Relaxed structures from a DFT study of W on Si's site near the interface of pseudomorphic Si0.75Ge0.25 on Si(001)

They can include metastable forms and reference structures, such as a clean host or a free molecule. Learned potentials proposed many of the starting structures, and made any amorphous part.

A periodic cell (Ge30Si209W, charge -2), relaxed in HSE06:
240
Lattice="12.174 0 0 0 12.174 0 0 0 32.9198" pbc="T T T"
Si 7.919 0.591 0.693
Si 11.567 1.848 0.7
Si 3.04 3.024 0.716
Si 6.682 4.28 0.694
Ge 10.346 5.465 0.723
Si 1.832 6.677 0.713
Si 5.473 7.92 0.709
Ge 9.124 9.128 0.719
Ge 0.633 10.301 0.696
Si 4.274 11.558 0.72
Ge 0.018 0.017 2.1
Si 3.663 1.205 2.09
Ge 7.313 2.434 2.093
Si 10.97 3.62 2.122
Si 2.407 4.841 2.068
Si 6.109 6.101 2.06
Si 9.755 7.3 2.131
Si 1.234 8.469 2.119
Si 4.862 9.729 2.095
Si 8.475 10.97 2.1
Ge 4.253 5.483 3.45
Si 7.915 6.695 3.448
Si 1.873 0.596 3.484
Si 5.473 1.78 3.477
Si 9.165 3.009 3.499
Si 0.606 4.263 3.474
Si 11.587 7.879 3.492
Si 3.046 9.122 3.477
Si 6.676 10.336 3.476
Ge 10.313 11.552 3.517
Si 7.301 8.496 4.808
Si 2.478 10.956 4.843
Si 9.718 1.219 4.925
Ge 1.215 2.421 4.888
Ge 4.873 3.61 4.895
Ge 8.535 4.863 4.873
Si 0.01 6.063 4.878
Si 3.615 7.304 4.856
Si 10.984 9.69 4.853
Si 6.092 12.157 4.859
Si 1.832 6.661 6.248
Ge 5.484 7.859 6.228
Ge 9.143 9.052 6.227
Si 4.27 11.593 6.228
Si 7.886 0.602 6.261
Si 11.539 1.806 6.292
Si 3.036 3.032 6.309
Si 6.711 4.231 6.288
Si 10.386 5.446 6.276
Ge 0.638 10.341 6.25
Si 3.666 1.206 7.642
Si 7.307 2.413 7.643
Si 1.227 8.469 7.621
Ge 4.884 9.756 7.633
Si 0.015 0.008 7.662
Si 10.967 3.632 7.662
Si 2.441 4.86 7.654
Si 6.078 6.026 7.656
Si 9.728 7.224 7.654
Ge 8.527 10.924 7.665
Si 1.843 0.62 9.016
Si 5.484 1.834 9.008
Si 9.133 3.008 9.014
Si 0.621 4.248 9.027
Si 4.269 5.415 9.036
Si 7.901 6.624 9.005
Ge 11.572 7.876 9.04
Si 10.39 11.544 9.035
Ge 3.026 9.098 9.056
Si 6.698 10.276 9.075
Si 9.753 1.184 10.369
Si 1.283 2.45 10.39
Si 4.876 3.612 10.429
Si 8.486 4.82 10.371
Si 0.061 6.044 10.438
Si 10.953 9.733 10.428
Si 2.386 10.969 10.39
Ge 6.121 12.167 10.396
Ge 3.663 7.217 10.493
Ge 7.254 8.399 10.495
Ge 10.323 5.493 11.744
Si 7.979 0.591 11.782
Ge 11.607 1.779 11.752
Si 3.044 3.073 11.821
Si 6.709 4.235 11.788
Si 9.129 9.133 11.793
Si 0.616 10.313 11.778
Ge 4.231 11.539 11.79
Si 1.837 6.581 11.889
Si 5.468 7.67 12.002
Si 3.639 1.235 13.146
Si 7.336 2.405 13.1
Si 9.7 7.325 13.149
Si 1.277 8.503 13.121
Ge 10.911 3.628 13.187
Ge 4.872 9.655 13.213
Si 8.53 10.949 13.162
Si 0.024 12.111 13.164
Si 2.6 4.854 13.296
Si 6.021 5.786 13.444
Si 0.641 4.257 14.43
Si 1.85 0.56 14.497
Ge 5.446 2.019 14.51
Si 7.913 6.7 14.533
Ge 11.571 7.972 14.482
Si 10.355 11.56 14.517
Si 9.052 3.08 14.552
Si 3.033 9.027 14.597
Si 6.709 10.399 14.557
Si 4.952 4.326 15.316
Si 6.055 0.086 15.877
Ge 9.703 1.23 15.906
Ge 1.22 2.381 15.895
W 2.618 4.859 15.869
Si 8.56 4.926 15.929
Ge 0.021 6.114 15.895
Si 3.702 7.161 15.854
Si 7.297 8.54 15.899
Si 10.948 9.778 15.92
Si 2.437 10.916 15.878
Si 6.615 4.364 17.109
Si 5.446 7.913 17.228
Si 4.258 11.562 17.227
Si 7.85 0.621 17.284
Si 11.543 1.853 17.298
Si 3.069 3.035 17.311
Si 10.375 5.477 17.297
Si 1.893 6.823 17.291
Si 9.122 9.144 17.262
Si 0.61 10.373 17.266
Si 7.242 2.524 18.53
Si 12.166 0.022 18.629
Si 3.692 1.209 18.612
Si 2.454 4.898 18.632
Si 6.094 6.116 18.593
Si 9.741 7.321 18.629
Si 4.871 9.742 18.596
Si 8.501 10.969 18.628
Si 10.952 3.669 18.659
Si 1.186 8.559 18.668
Si 9.076 3.08 19.947
Si 1.826 0.654 19.967
Si 5.493 1.87 19.975
Si 0.615 4.304 19.981
Si 4.272 5.521 19.962
Si 7.9 6.718 19.976
Si 11.539 7.939 20.015
Si 3.049 9.162 19.982
Si 6.678 10.362 19.985
Si 10.331 11.586 19.986
Si 6.093 0.031 21.336
Si 9.71 1.254 21.323
Si 1.216 2.474 21.338
Si 4.862 3.693 21.333
Si 8.51 4.895 21.342
Si 3.658 7.331 21.343
Si 7.296 8.541 21.348
Si 2.439 10.996 21.333
Si 12.165 6.11 21.358
Si 10.935 9.769 21.363
Si 7.911 0.628 22.71
Si 11.551 1.853 22.685
Si 3.043 3.071 22.701
Si 6.688 4.281 22.707
Si 10.338 5.495 22.71
Si 1.828 6.721 22.704
Si 5.474 7.936 22.714
Si 9.114 9.152 22.722
Si 0.608 10.378 22.699
Si 4.263 11.599 22.7
Si 12.162 0.028 24.059
Si 3.649 1.245 24.067
Si 7.301 2.455 24.07
Si 10.95 3.668 24.068
Si 2.433 4.892 24.068
Si 6.084 6.106 24.073
Si 9.73 7.32 24.074
Si 1.216 8.547 24.064
Si 4.869 9.768 24.066
Si 8.514 10.979 24.08
Si 1.819 0.631 25.425
Si 5.476 1.842 25.433
Si 9.128 3.055 25.434
Si 0.607 4.277 25.429
Si 4.259 5.493 25.433
Si 7.909 6.707 25.439
Si 11.563 7.93 25.429
Si 3.042 9.153 25.427
Si 6.689 10.367 25.439
Si 10.347 11.582 25.435
Si 6.081 0.016 26.801
Si 9.738 1.231 26.802
Si 1.215 2.452 26.796
Si 4.868 3.665 26.796
Si 8.518 4.877 26.8
Si 12.172 6.101 26.795
Si 3.649 7.322 26.79
Si 7.302 8.535 26.797
Si 10.955 9.752 26.796
Si 2.43 10.977 26.79
Si 7.909 0.617 28.163
Si 11.567 1.838 28.164
Si 3.045 3.053 28.16
Si 6.692 4.264 28.163
Si 10.346 5.483 28.159
Si 1.827 6.707 28.156
Si 5.477 7.919 28.155
Si 9.129 9.14 28.161
Si 0.61 10.358 28.157
Si 4.254 11.577 28.162
Si 0.005 0.008 29.522
Si 3.651 1.228 29.529
Si 7.299 2.438 29.53
Si 10.957 3.66 29.533
Si 2.437 4.88 29.521
Si 6.078 6.09 29.522
Si 9.733 7.307 29.519
Si 1.221 8.531 29.522
Si 4.87 9.742 29.515
Si 8.521 10.966 29.526
Si 1.829 0.61 30.893
Si 5.476 1.827 30.9
Si 9.127 3.04 30.891
Si 0.619 4.266 30.889
Si 4.257 5.48 30.896
Si 7.904 6.697 30.88
Si 11.565 7.908 30.874
Si 3.055 9.126 30.885
Si 6.691 10.35 30.884
Si 10.353 11.575 30.883
Si 8.495 4.865 32.239
Si 0.021 6.096 32.247
Si 7.276 8.514 32.241
Si 10.955 9.734 32.22
Si 2.477 10.959 32.241
Si 9.745 1.217 32.262
Si 1.221 2.437 32.257
Si 4.857 3.652 32.265
Si 3.65 7.303 32.267
Si 6.089 12.169 32.26

A periodic cell (Ge30Si209W, charge +1, net moment 1 μB), relaxed in HSE06:
240
Lattice="12.174 0 0 0 12.174 0 0 0 32.9198" pbc="T T T"
Si 7.913 0.605 0.676
Si 11.563 1.862 0.681
Si 3.037 3.038 0.702
Si 6.678 4.295 0.679
Ge 10.343 5.48 0.703
Si 1.83 6.69 0.699
Si 5.467 7.933 0.697
Ge 9.119 9.141 0.704
Ge 0.629 10.313 0.68
Si 4.268 11.571 0.705
Si 6.103 6.119 2.045
Ge 0.009 0.034 2.077
Si 3.657 1.223 2.07
Ge 7.307 2.453 2.073
Si 10.967 3.642 2.097
Si 2.403 4.858 2.051
Si 9.748 7.316 2.11
Si 1.228 8.485 2.098
Si 4.851 9.746 2.076
Si 8.464 10.987 2.077
Ge 4.25 5.501 3.429
Si 7.912 6.716 3.426
Si 6.665 10.359 3.448
Si 1.865 0.613 3.455
Si 5.468 1.801 3.45
Si 9.165 3.034 3.465
Si 0.604 4.28 3.45
Si 11.582 7.895 3.464
Si 3.039 9.14 3.455
Ge 10.303 11.572 3.484
Si 6.084 0.01 4.829
Ge 8.531 4.886 4.845
Si 0.004 6.084 4.848
Si 3.607 7.326 4.833
Si 7.289 8.525 4.777
Si 10.969 9.712 4.813
Si 2.463 10.979 4.812
Si 9.717 1.253 4.883
Ge 1.208 2.439 4.859
Ge 4.867 3.632 4.871
Si 7.886 0.648 6.208
Si 10.386 5.466 6.241
Si 1.824 6.684 6.217
Ge 5.481 7.886 6.196
Ge 9.133 9.083 6.188
Ge 0.618 10.367 6.207
Si 4.26 11.62 6.188
Si 11.535 1.825 6.258
Si 3.029 3.05 6.277
Si 6.71 4.255 6.255
Si 12.167 0.026 7.628
Si 3.653 1.226 7.611
Si 7.303 2.444 7.612
Si 10.962 3.653 7.626
Si 2.426 4.881 7.617
Si 6.078 6.056 7.619
Si 9.714 7.253 7.604
Si 1.204 8.503 7.572
Ge 4.877 9.793 7.589
Ge 8.54 10.987 7.599
Si 1.829 0.619 8.97
Si 5.476 1.857 8.968
Si 9.135 3.025 8.978
Si 0.613 4.267 8.992
Si 4.262 5.443 8.979
Si 7.906 6.648 8.966
Ge 11.548 7.921 8.987
Ge 3.007 9.145 8.993
Si 6.715 10.366 8.986
Si 10.378 11.576 9.018
Si 1.243 2.44 10.334
Si 8.5 4.838 10.333
Ge 6.113 0.034 10.371
Si 9.729 1.215 10.362
Si 4.864 3.645 10.371
Si 0.015 6.085 10.366
Ge 3.659 7.27 10.4
Ge 7.321 8.518 10.357
Si 10.95 9.765 10.408
Si 2.371 10.988 10.368
Ge 11.591 1.797 11.742
Si 3.035 3.033 11.727
Si 6.705 4.241 11.721
Ge 10.32 5.511 11.732
Si 7.953 0.628 11.785
Si 1.795 6.688 11.769
Si 5.507 7.888 11.775
Si 9.139 9.162 11.779
Si 0.608 10.343 11.768
Ge 4.221 11.579 11.759
Si 3.599 1.243 13.142
Si 7.318 2.454 13.12
Si 2.386 4.841 13.086
Si 6.167 6.076 13.099
Si 9.709 7.346 13.144
Si 1.243 8.53 13.123
Ge 10.941 3.658 13.178
Ge 4.881 9.715 13.182
Si 8.527 10.973 13.153
Si 0.005 12.136 13.162
Si 1.822 0.582 14.518
Ge 5.476 1.816 14.515
Si 9.081 3.071 14.541
Si 0.634 4.258 14.53
W 4.268 5.475 14.524
Si 7.927 6.708 14.539
Ge 11.564 7.954 14.514
Si 10.353 11.557 14.52
Si 3.017 9.126 14.551
Si 6.737 10.354 14.553
Ge 9.711 1.222 15.913
Ge 1.223 2.421 15.924
Si 8.511 4.888 15.914
Ge 0.016 6.08 15.935
Si 7.314 8.526 15.909
Si 10.943 9.777 15.929
Si 2.425 10.958 15.903
Si 6.083 12.145 15.926
Si 4.888 3.625 15.988
Si 3.64 7.354 15.965
Si 7.876 0.598 17.31
Si 11.553 1.83 17.32
Si 3.059 3.038 17.331
Si 6.718 4.274 17.308
Si 10.323 5.468 17.299
Si 1.845 6.709 17.334
Si 5.497 7.938 17.293
Si 9.129 9.134 17.283
Si 0.607 10.362 17.281
Si 4.249 11.558 17.277
Si 9.735 7.31 18.648
Si 12.17 0.001 18.66
Si 3.652 1.201 18.665
Si 7.307 2.439 18.665
Si 10.947 3.658 18.667
Si 2.442 4.873 18.672
Si 6.086 6.102 18.652
Si 1.207 8.542 18.662
Si 4.872 9.753 18.658
Si 8.511 10.952 18.657
Si 1.823 0.607 20.021
Si 5.479 1.831 20.018
Si 9.131 3.042 20.028
Si 0.607 4.268 20.018
Si 4.269 5.487 20.02
Si 7.911 6.706 20.013
Si 11.558 7.92 20.014
Si 3.043 9.14 20.014
Si 6.693 10.356 20.024
Si 10.343 11.565 20.014
Si 6.089 0.01 21.381
Si 9.739 1.216 21.38
Si 1.214 2.44 21.373
Si 4.869 3.659 21.376
Si 8.517 4.878 21.373
Si 12.17 6.096 21.374
Si 3.649 7.314 21.374
Si 7.299 8.528 21.378
Si 10.948 9.743 21.377
Si 2.433 10.96 21.38
Si 7.915 0.614 22.74
Si 11.567 1.83 22.736
Si 3.041 3.052 22.732
Si 6.696 4.267 22.735
Si 10.346 5.485 22.731
Si 1.824 6.704 22.732
Si 5.475 7.92 22.735
Si 9.125 9.137 22.738
Si 0.605 10.351 22.734
Si 4.261 11.575 22.735
Si 12.172 0.006 24.094
Si 3.648 1.227 24.091
Si 7.304 2.443 24.094
Si 10.953 3.659 24.091
Si 2.43 4.878 24.09
Si 6.083 6.094 24.092
Si 9.735 7.31 24.092
Si 1.212 8.529 24.093
Si 4.867 9.748 24.092
Si 8.519 10.963 24.098
Si 5.477 1.833 25.449
Si 0.607 4.27 25.45
Si 4.258 5.485 25.448
Si 3.041 9.14 25.448
Si 1.825 0.618 25.451
Si 9.131 3.05 25.452
Si 7.912 6.701 25.45
Si 11.562 7.92 25.452
Si 6.693 10.354 25.453
Si 10.347 11.573 25.454
Si 6.081 0.008 26.809
Si 9.736 1.227 26.813
Si 1.214 2.446 26.809
Si 4.866 3.66 26.806
Si 8.516 4.875 26.81
Si 12.169 6.095 26.811
Si 3.648 7.314 26.804
Si 7.303 8.528 26.808
Si 10.954 9.748 26.811
Si 2.432 10.968 26.808
Si 7.908 0.616 28.167
Si 11.566 1.838 28.171
Si 3.044 3.053 28.166
Si 6.691 4.265 28.168
Si 10.344 5.482 28.168
Si 1.826 6.706 28.165
Si 5.477 7.917 28.161
Si 9.128 9.14 28.168
Si 0.61 10.357 28.166
Si 4.257 11.575 28.169
Si 0.002 0.011 29.524
Si 3.648 1.23 29.529
Si 7.294 2.44 29.529
Si 10.953 3.662 29.534
Si 2.434 4.882 29.523
Si 6.074 6.092 29.522
Si 9.73 7.31 29.521
Si 1.218 8.534 29.524
Si 4.869 9.744 29.517
Si 8.517 10.968 29.527
Si 1.827 0.618 30.887
Si 5.472 1.835 30.895
Si 9.122 3.046 30.886
Si 0.616 4.272 30.884
Si 4.255 5.487 30.891
Si 7.901 6.704 30.876
Si 11.563 7.915 30.87
Si 3.053 9.132 30.882
Si 6.689 10.357 30.881
Si 10.35 11.581 30.878
Si 1.217 2.448 32.247
Si 8.49 4.875 32.229
Si 0.017 6.107 32.236
Si 7.269 8.523 32.233
Si 10.949 9.745 32.211
Si 2.471 10.97 32.231
Si 6.082 0.006 32.25
Si 9.739 1.227 32.251
Si 4.852 3.663 32.256
Si 3.646 7.312 32.258

A periodic cell (Ge30Si210), relaxed in r2SCAN:
240
Lattice="12.174 0 0 0 12.174 0 0 0 32.9198" pbc="T T T"
Si 7.897 0.598 0.683
Si 11.548 1.848 0.691
Si 3.024 3.028 0.714
Si 6.667 4.284 0.691
Ge 10.328 5.465 0.714
Si 1.813 6.673 0.709
Si 5.456 7.92 0.706
Ge 9.108 9.129 0.71
Ge 0.616 10.301 0.688
Si 4.253 11.563 0.715
Ge 12.161 0.014 2.078
Si 3.631 1.208 2.081
Ge 7.284 2.438 2.08
Si 10.938 3.619 2.106
Si 2.378 4.838 2.067
Si 6.076 6.1 2.056
Si 9.719 7.296 2.11
Si 1.197 8.463 2.1
Si 4.827 9.729 2.08
Si 8.441 10.971 2.072
Ge 4.217 5.486 3.44
Si 7.879 6.7 3.432
Si 3.004 9.115 3.449
Si 6.639 10.343 3.446
Si 1.827 0.6 3.461
Si 5.441 1.793 3.455
Si 9.13 3.014 3.478
Si 0.566 4.259 3.461
Si 11.541 7.877 3.465
Ge 10.271 11.558 3.473
Ge 8.486 4.864 4.845
Si 12.126 6.06 4.85
Si 3.565 7.306 4.837
Si 7.246 8.506 4.778
Si 10.906 9.694 4.798
Si 2.413 10.946 4.797
Si 6.056 12.165 4.82
Si 9.683 1.215 4.885
Ge 1.153 2.413 4.87
Ge 4.822 3.61 4.875
Si 4.216 11.587 6.148
Si 7.856 0.601 6.216
Si 10.326 5.45 6.248
Si 1.765 6.672 6.212
Ge 5.434 7.869 6.195
Ge 9.076 9.07 6.189
Ge 0.542 10.356 6.173
Si 11.475 1.803 6.281
Si 2.973 3.029 6.274
Si 6.663 4.232 6.253
Si 1.112 8.502 7.533
Si 3.586 1.168 7.565
Si 7.271 2.405 7.589
Si 10.877 3.634 7.643
Si 2.352 4.859 7.608
Si 6.02 6.03 7.612
Si 9.646 7.239 7.601
Ge 4.842 9.786 7.568
Ge 8.48 10.937 7.636
Si 12.102 12.153 7.631
Si 5.432 1.756 8.879
Ge 2.91 9.2 8.892
Si 1.769 0.582 8.951
Si 9.045 3.017 9.022
Si 0.528 4.258 8.995
Si 4.188 5.421 8.957
Si 7.837 6.623 8.971
Ge 11.467 7.923 8.971
Si 6.647 10.304 9.028
Si 10.317 11.541 9.049
Si 4.798 3.52 10.236
Si 1.167 2.398 10.292
Ge 3.508 7.33 10.254
Ge 6.085 0.006 10.373
Si 9.689 1.2 10.38
Si 8.359 4.83 10.386
Si 12.046 6.08 10.351
Ge 7.208 8.424 10.416
Si 10.874 9.718 10.449
Si 2.33 10.973 10.374
Si 2.994 2.954 11.617
Ge 11.56 1.788 11.748
Si 6.497 4.178 11.704
Si 1.692 6.702 11.661
Si 5.288 7.797 11.746
Si 7.917 0.629 11.798
Ge 10.202 5.498 11.771
Si 9.036 9.102 11.828
Si 0.564 10.313 11.78
Ge 4.201 11.554 11.765
Si 4.986 5.683 12.749
Si 2.639 4.92 12.816
Si 3.633 1.255 13.132
Si 7.349 2.492 13.13
Si 1.174 8.476 13.131
Ge 11.079 3.708 13.177
Si 9.46 7.256 13.236
Ge 4.856 9.668 13.182
Si 8.506 10.968 13.169
Si 0.017 12.134 13.167
Si 0.903 4.343 14.438
Si 1.863 0.58 14.512
Ge 5.514 1.875 14.535
Si 9.174 3.126 14.54
Ge 11.45 7.902 14.52
Si 10.36 11.559 14.523
Si 3.008 9.071 14.561
Si 6.723 10.346 14.575
Si 7.723 6.656 14.871
Si 5.386 5.859 14.953
Si 6.119 0.005 15.93
Ge 9.775 1.254 15.907
Ge 1.346 2.478 15.881
Ge 0.151 6.086 15.902
Si 10.986 9.783 15.931
Si 2.478 10.945 15.9
Si 5.094 3.75 15.984
Si 8.644 4.864 16.044
Si 3.86 7.37 15.964
Si 7.375 8.627 16.059
Si 7.941 0.615 17.313
Si 11.649 1.873 17.284
Si 3.194 3.134 17.275
Si 10.491 5.469 17.332
Si 2.002 6.718 17.287
Si 0.662 10.373 17.273
Si 4.297 11.583 17.285
Si 6.858 4.228 17.431
Si 5.562 8.046 17.422
Si 9.225 9.191 17.356
Si 0.071 0.035 18.639
Si 3.737 1.267 18.629
Si 1.315 8.549 18.629
Si 11.05 3.653 18.697
Si 2.526 4.899 18.675
Si 6.174 6.124 18.684
Si 9.836 7.319 18.658
Si 4.923 9.838 18.749
Si 8.59 11.002 18.701
Si 7.405 2.401 18.753
Si 1.901 0.652 19.996
Si 0.698 4.28 20.037
Si 4.343 5.509 20.038
Si 8.003 6.722 20.032
Si 11.662 7.934 20.007
Si 3.09 9.174 20.049
Si 10.428 11.612 20.031
Si 5.537 1.831 20.052
Si 9.232 3.043 20.07
Si 6.771 10.403 20.073
Si 6.146 0.031 21.433
Si 9.825 1.231 21.428
Si 1.29 2.451 21.391
Si 4.931 3.672 21.394
Si 8.589 4.887 21.392
Si 0.069 6.109 21.382
Si 3.709 7.333 21.39
Si 7.371 8.545 21.392
Si 11.027 9.762 21.368
Si 2.482 11.003 21.388
Si 6.757 4.278 22.748
Si 10.412 5.5 22.745
Si 1.884 6.717 22.749
Si 5.536 7.933 22.745
Si 9.198 9.155 22.74
Si 0.659 10.381 22.746
Si 7.979 0.636 22.771
Si 11.643 1.847 22.768
Si 3.104 3.062 22.753
Si 4.307 11.584 22.761
Si 0.047 0.016 24.123
Si 3.696 1.234 24.116
Si 7.354 2.457 24.119
Si 11.008 3.674 24.111
Si 2.478 4.886 24.107
Si 6.131 6.102 24.103
Si 9.788 7.323 24.101
Si 1.26 8.544 24.1
Si 4.91 9.751 24.108
Si 8.571 10.97 24.111
Si 1.869 0.624 25.476
Si 5.52 1.84 25.468
Si 9.176 3.063 25.47
Si 0.651 4.28 25.471
Si 4.301 5.491 25.462
Si 7.956 6.71 25.459
Si 11.606 7.932 25.463
Si 3.081 9.144 25.464
Si 6.735 10.359 25.463
Si 10.387 11.582 25.474
Si 6.113 0.007 26.823
Si 9.765 1.231 26.83
Si 1.243 2.448 26.828
Si 4.896 3.661 26.822
Si 8.548 4.882 26.824
Si 0.027 6.102 26.825
Si 3.677 7.312 26.819
Si 7.332 8.529 26.82
Si 10.984 9.749 26.826
Si 2.465 10.965 26.826
Si 7.931 0.617 28.182
Si 11.588 1.838 28.186
Si 3.068 3.054 28.182
Si 6.715 4.267 28.18
Si 10.368 5.486 28.181
Si 1.85 6.706 28.181
Si 5.501 7.917 28.173
Si 9.152 9.14 28.181
Si 0.634 10.356 28.182
Si 4.284 11.573 28.184
Si 0.013 0.005 29.538
Si 3.66 1.224 29.541
Si 7.305 2.436 29.541
Si 10.963 3.658 29.546
Si 2.445 4.876 29.538
Si 6.087 6.087 29.536
Si 9.742 7.305 29.535
Si 1.23 8.527 29.54
Si 4.882 9.736 29.532
Si 8.529 10.962 29.54
Si 1.832 0.611 30.9
Si 5.476 1.831 30.907
Si 9.127 3.042 30.896
Si 0.619 4.265 30.897
Si 4.26 5.481 30.904
Si 7.907 6.698 30.888
Si 11.568 7.908 30.885
Si 3.059 9.126 30.896
Si 6.695 10.351 30.895
Si 10.355 11.574 30.891
Si 8.484 4.863 32.24
Si 0.007 6.09 32.249
Si 7.266 8.511 32.244
Si 10.945 9.732 32.223
Si 2.464 10.957 32.243
Si 9.732 1.216 32.26
Si 1.21 2.435 32.259
Si 4.847 3.651 32.269
Si 3.639 7.299 32.271
Si 6.073 12.17 32.259
